DFT results

Within r²SCAN + spin-orbit coupling, electrons in C6H10N3O6PZn (P-1) (remark: The electrons are so heavy that they may hop rather than move in bands, which the calculation assumes) is found to have a Seebeck coefficient α for a doping density of 1e+18/cm³ at 300 K of -698 uV/K, a Seebeck coefficient α for a doping density of 1e+19/cm³ at 300 K of -499 uV/K, a Seebeck coefficient α for a doping density of 1e+20/cm³ at 300 K of -302 uV/K and a Seebeck coefficient α for a doping density of 1e+21/cm³ at 300 K of -110 uV/K.

Holes in ferruccite (NaBF4) (Cmcm) was studied in r²SCAN + spin-orbit coupling (remark: The holes are so heavy that they may hop rather than move in bands, which the calculation assumes), where its Seebeck coefficient α for a doping density of 1e+18/cm³ at 300 K equals 826 uV/K, its Seebeck coefficient α for a doping density of 1e+19/cm³ at 300 K equals 627 uV/K, its Seebeck coefficient α for a doping density of 1e+20/cm³ at 300 K equals 430 uV/K and its Seebeck coefficient α for a doping density of 1e+21/cm³ at 300 K equals 238 uV/K.

Hole-type charge carriers in La2CuAlS5 (Cmc21) was studied in r²SCAN + spin-orbit coupling, where its Seebeck coefficient α for a doping density of 1e+18/cm³ at 300 K equals 519 uV/K, its Seebeck coefficient α for a doping density of 1e+19/cm³ at 300 K equals 323 uV/K, its Seebeck coefficient α for a doping density of 1e+20/cm³ at 300 K equals 146 uV/K and its Seebeck coefficient α for a doping density of 1e+21/cm³ at 300 K equals 59 uV/K.

Within HSE06 + spin-orbit coupling, hole-type charge carriers in BiRuSe (P21/c) is found to have a Seebeck coefficient α for a doping density of 1e+18/cm³ at 300 K of 491 uV/K, a Seebeck coefficient α for a doping density of 1e+19/cm³ at 300 K of 304 uV/K, a Seebeck coefficient α for a doping density of 1e+20/cm³ at 300 K of 157 uV/K and a Seebeck coefficient α for a doping density of 1e+21/cm³ at 300 K of 56 uV/K.

Within HSE06 + spin-orbit coupling, conduction electrons in ScWN3 (P21/m) is found to have a Seebeck coefficient α for a doping density of 1e+18/cm³ at 300 K of -460 uV/K, a Seebeck coefficient α for a doping density of 1e+19/cm³ at 300 K of -266 uV/K, a Seebeck coefficient α for a doping density of 1e+20/cm³ at 300 K of -103 uV/K and a Seebeck coefficient α for a doping density of 1e+21/cm³ at 300 K of -52 uV/K.

Electrons in ZnHfN2 (P3m1) was studied in HSE06 + spin-orbit coupling, where its Seebeck coefficient α for a doping density of 1e+18/cm³ at 300 K equals -702 uV/K, its Seebeck coefficient α for a doping density of 1e+19/cm³ at 300 K equals -504 uV/K, its Seebeck coefficient α for a doping density of 1e+20/cm³ at 300 K equals -310 uV/K and its Seebeck coefficient α for a doping density of 1e+21/cm³ at 300 K equals -132 uV/K.

Within r²SCAN + spin-orbit coupling, conduction electrons in chalcopyrite InAlAs2 is found to have a Seebeck coefficient α for a doping density of 1e+18/cm³ at 300 K of -191 uV/K, a Seebeck coefficient α for a doping density of 1e+19/cm³ at 300 K of -61 uV/K and a Seebeck coefficient α for a doping density of 1e+20/cm³ at 300 K of -56 uV/K.

Hole-type charge carriers in stibnite Sb2S3 (Pnma) was studied in HSE06 + spin-orbit coupling, where its Seebeck coefficient α for a doping density of 1e+18/cm³ at 300 K equals 470 uV/K, its Seebeck coefficient α for a doping density of 1e+19/cm³ at 300 K equals 281 uV/K, its Seebeck coefficient α for a doping density of 1e+20/cm³ at 300 K equals 148 uV/K and its Seebeck coefficient α for a doping density of 1e+21/cm³ at 300 K equals 64 uV/K.

Conduction electrons in Zn4P6ON12 (I-43m) was studied in HSE06 + spin-orbit coupling, where its Seebeck coefficient α for a doping density of 1e+18/cm³ at 300 K equals -571 uV/K, its Seebeck coefficient α for a doping density of 1e+19/cm³ at 300 K equals -374 uV/K, its Seebeck coefficient α for a doping density of 1e+20/cm³ at 300 K equals -188 uV/K and its Seebeck coefficient α for a doping density of 1e+21/cm³ at 300 K equals -52 uV/K.

Within HSE06 + spin-orbit coupling, conduction electrons in IrSbAs (P21/c) is found to have a Seebeck coefficient α for a doping density of 1e+18/cm³ at 300 K of -486 uV/K, a Seebeck coefficient α for a doping density of 1e+19/cm³ at 300 K of -307 uV/K, a Seebeck coefficient α for a doping density of 1e+20/cm³ at 300 K of -199 uV/K and a Seebeck coefficient α for a doping density of 1e+21/cm³ at 300 K of -100 uV/K.

Holes in CdAs2 (I4122) was studied in r²SCAN + spin-orbit coupling (remark: The undoped crystal's own electrons and holes change the coefficient by 10 μV/K or more up to 10¹⁸ per cm³ at 600 K and up to 10¹⁹ at 900 K, and the second set's often at heavier doping and lower temperature too. Those values, of which some even have their sign reversed, hang on the gap, and on giving electrons and holes the same relaxation time. r2SCAN usually makes a gap too narrow. HSE06 gives these bands a gap of 0.93 eV), where its Seebeck coefficient α for a doping density of 1e+18/cm³ at 300 K equals 486 uV/K, its Seebeck coefficient α for a doping density of 1e+19/cm³ at 300 K equals 306 uV/K, its Seebeck coefficient α for a doping density of 1e+20/cm³ at 300 K equals 165 uV/K and its Seebeck coefficient α for a doping density of 1e+21/cm³ at 300 K equals 44 uV/K.

Within r²SCAN + spin-orbit coupling, hole-type charge carriers in Ag2BO2F (Cmcm) is found to have a Seebeck coefficient α for a doping density of 1e+18/cm³ at 300 K of 682 uV/K, a Seebeck coefficient α for a doping density of 1e+19/cm³ at 300 K of 483 uV/K, a Seebeck coefficient α for a doping density of 1e+20/cm³ at 300 K of 285 uV/K and a Seebeck coefficient α for a doping density of 1e+21/cm³ at 300 K of 95 uV/K.